First-principles data

| Formula | Space group | System | Method | Remark | Result | observed |
|---|---|---|---|---|---|---|
| Cu₄SrBaO₄ | I-4m2 | - | r²SCAN | - | density 5.79 g/cm³; energy above competing phases 24 meV/atom; cohesive energy 4.58 eV/atom | - |
| SnPd₅CsS₂ | P4/mmm | - | r2SCAN+rVV10 | - | spin polarisation of the current, negative for the minority spin 0.0 %; root-mean-square Fermi velocity 3.22 10⁵ m/s; lowest plasma frequency of any direction 0.74 eV; resistivity times mean free path 30.4 10⁻¹⁶ Ω m²; resistivity times mean free path, along the best axis 21.2 10⁻¹⁶ Ω m²; resistivity times mean free path, along the worst axis 215.7 10⁻¹⁶ Ω m² | - |
| TiCuRbTe₃ | Pnna | gap: HSE06, wavelength: 589, thickness: 50 | r2SCAN with independent particles and HSE06's gap, where absorption reaches 1 per μm | by direct transitions alone, 0.19 eV above the indirect gap | photon energy at which absorption reaches 1 per μm 1.56 eV | - |
| KCO | I4/mmm | - | r²SCAN | without LO-TO splitting | highest zone-center phonon 2289 cm⁻¹ | - |
| Lu2Ir2Ga | Immm | - | r2SCAN+rVV10 | - | volume 18.9 Å³ per atom | - |
| Sr₂Sb₂O₂Se₃ | C2/m | - | r²SCAN | - | hole mass in the heaviest direction 1.59 mₑ; holes' distance to the next band at their edge 1.88 eV; electrons' least distance to the next band, among the states near their edge 0.62 eV; holes' least distance to the next band, among the states near their edge 1.71 eV; distance from the electrons' edge to the other spin's 0.00 eV; distance from the holes' edge to the other spin's 0.00 eV | - |
| Cs₄K₂O₆ | Amm2 | - | HSE06 | - | theoretical band gap 3.72 eV | - |
| Al₂Th₂C₃ | C2/m | - | PBEsol | - | spin polarisation of the current, negative for the minority spin 0.0 % | - |
| AcLi₂RbF₆ | P4/mmm | - | r²SCAN | - | static dielectric constant 21.5 | - |
| HfGa₃N₄ | P3m1 | - | r2SCAN, from the optical spectrum | - | plasma energy of the free electrons 3.32 eV | - |
| Al₆Sr₄O₁₁Te | Cm | - | r²SCAN | - | formation energy -3.08 eV per atom | - |
| orthorhombic BaSiO₃ | - | - | r2SCAN, of the electrons alone, at long wavelengths | - | refractive index 1.686; birefringence 0.005 | refractive index 1.67 |